Calculated properties

compound; system; functional; remark; internuclear distance r between the attacked silicon and the bromine of the attacking molecule [Å]
SiN:H (amorphous, H content 20 at.%, model Si44N62H26); reaction Si-H + HBr → Si-Br + H2 of one molecule with one Si-H bond, at one 1.48 Å bond picked as typical, with the attacked Si bonded to 2 H and 2 N, and the leaving H to 1 Si, in the product; r²SCAN+rVV10; the glass is a bond-switching model; 2.22
methyl-terminated OSG (SiCOH) with Me/Si ≈ 0.67 (Si27C18O45H54 cell); reaction Si-CH3 + HBr → Si-Br + CH4 of one molecule with one Si-CH3 bond, post-reaction structure, single representative site, starting from Si-C length 1.83 Å, attacked Si coordination 3 O + 1 C, leaving C coordination 3 H + 1 Si, angles at C of 109, 110 and 113 deg to the bond; r²SCAN+rVV10; the glass is a bond-switching model; 2.19
hydrogenated amorphous silicon carbonitride (SiCN:H) with 39% H (modelled as Si36N22C28H54); reaction Si-H + HBr → Si-Br + H2 of one molecule with one Si-H bond, at one 1.49 Å bond picked as typical, with the attacked Si bonded to 2 H and 2 C, and the leaving H to 1 Si, in the product; r²SCAN+rVV10; the glass is a bond-switching model; 2.27
Si36F8O68 model of FSG (SiOF) containing 7 atom % F; reaction Si-F + HBr → Si-Br + HF of one molecule with one Si-F bond, at one 1.58 Å bond picked for a low product, with the attacked Si bonded to 1 F and 3 O, and the leaving F to 1 Si, in the product; r²SCAN+rVV10; the glass is a bond-switching model; 2.18